DFT results

Calculations on an interstitial Cr atom in amorphous hydrogenated silicon nitride, a-SiN:H, containing 20 at.% H (charge state q = +1, electron chemical potential at midgap, average over the cells' most stable sites) with r²SCAN+rVV10 on r²SCAN geometries (remark: not checked against measurements; the glass is a bond-switching model; the guest binds to a flaw of the glass in some cells) yield a dissolution energy relative to bulk Cr of 1.23 eV and an insertion energy relative to an isolated Cr atom of -2.52 eV.
With PBEsol on r²SCAN geometries, we obtain for Ir_i in Ta (elemental tantalum) (#136) (remark: not checked against measurements) a dissolution energy of Ir, referenced to bulk Ir of 1.73 eV.